{"compound": "Si3Ge (space group P-4m2) in which N replaces 2.08% of the Si atoms (7.5×10²⁰ cm⁻³)", "system": "ordered alloy, periodic array of neutral dopants, site beside 4 Si, at the undoped r2SCAN lattice, site symmetry m, no spin-orbit coupling", "method": "TASK on r2SCAN geometries", "remark": "not checked against measurements", "spin magnetic moment per dopant atom [Bohr magnetons]": 1, "N local moment [Bohr magnetons]": 0.05, "magnetic moment on the ligands of N [Bohr magnetons]": 0.28}